With HSE06, we obtain for a neutral Ru-on-Ti antisite (8-fold site) in Ti3TaRu2 (P4/mmm) (24-atom cell) a near-Fermi-level density of states (DOS, window half-width ≈ 0.4 eV) of 0.558 states/eV per atom.
Calculations on S substituting for Cl in ZrCl2I2 (P2/c) (1 in 12) with r2SCAN+D3(BJ) yield a ΔE_sub of 2.07 eV.